{"compound": "CrRh₅(010)", "space_group": "Cmmm", "system": "16.8 Å thick", "method": "PBEsol", "work function [eV]": 4.97}
{"compound": "Ca₂MgPt₂", "system": "(100)-oriented film, ~9 Å thick, outermost Ca replaced by Cd", "method": "HSE06", "work function [eV]": 3.75}